With r²SCAN, we obtain for a Zn atom (bonded to 3 O; to 4 O without the defect; 2.53 Å from the defect) at an O vacancy holding two H (charge +2; as one H on metal and a hydroxyl; the missing O was bonded to 3 Zn; nearest metals Zn at 1.8 Å, Zn at 2.2 Å, Zn at 2.5 Å, Zn at 3.2 Å and In at 3.7 Å) in amorphous InGaZnO4 (cooled at 270 K/ps) (remark: such values missed their lab check; a learned potential made the glass) a quadrupole coupling C_Q of ⁶⁷Zn of 45.3 MHz and a field-gradient asymmetry η of 0.50.